MgSO4 [I-4], Te substituting for S, 1 in 4 | r2SCAN | onset of strong absorption (10 per μm): 5.309 eV | reflectance at 589 nm: 3.691 % | refractive index at 589 nm: 1.476 | extinction coefficient at 589 nm: 0.000 | refractive index at 193 nm: 1.495 | extinction coefficient at 193 nm: 0.034
orthorhombic RaAg2SiS4 [I222] | HSE12s | onset of strong absorption (10 per μm): 3.908 eV | reflectance at 589 nm: 18.99 % | refractive index at 589 nm: 2.544 | extinction coefficient at 589 nm: 0.000 | refractive index at 193 nm: 2.721 | extinction coefficient at 193 nm: 1.594
orthorhombic Ca2MgS3 [Immm] | HSE06 | onset of strong absorption (10 per μm): 4.747 eV | reflectance at 589 nm: 14.56 % | refractive index at 589 nm: 2.234 | extinction coefficient at 589 nm: 0.000 | refractive index at 193 nm: 2.666 | extinction coefficient at 193 nm: 1.239
monoclinic FrLiAg2S2 [C2/m] | PBEsol | onset of strong absorption (10 per μm): 2.569 eV | reflectance at 589 nm: 18.81 % | refractive index at 589 nm: 2.532 | extinction coefficient at 589 nm: 0.019 | refractive index at 193 nm: 1.545 | extinction coefficient at 193 nm: 0.820